DFT results

At the PET-OMat-S (machine-learned potential) level, SnAg2Au in P4/mmm shows a Hill-averaged shear modulus GH of 11.21 GPa, a Young's modulus (Voigt–Reuss–Hill average) of 32.10 GPa, an elastic modulus C11 of 94.30 GPa, an elastic modulus C12 of 81.42 GPa, an elastic modulus C13 of 65.18 GPa and an elastic modulus C33 of 97.92 GPa.
According to PET-MAD-S 1.6 (machine-learned potential), ZrZnK2S4 in P2/m has a Hill-averaged shear modulus GH of 24.37 GPa, a Young's modulus (Voigt–Reuss–Hill average) of 63.15 GPa, a Poisson's ratio (Hill) of 0.295, a longitudinal sound velocity vl (polycrystalline) of 5.030 km/s, a shear sound speed (polycrystalline) of 2.710 km/s and an elastic-constant Debye temperature TD of 318.1 K.